Within r2SCAN+rVV10, Co₂PdBi [P4/nmm, tetragonal] is found to have an atomic volume of 17.6 Å³/atom.
Bi₂ZrSnS₆ [Pmn2₁, orthorhombic] was studied in r2SCAN+rVV10, where its net magnetization equals 0.00 μB/atom.
GdIn₃O₆ [P2₁/c, monoclinic] was studied in DFT-r2SCAN, where its formation energy equals -2.29 eV/atom.
FeMoO4 [P2/c] (start: r²SCAN) was studied in DFT (r2SCAN), where its r2SCAN mean-field band gap underlying one-shot GW equals 0.11 eV.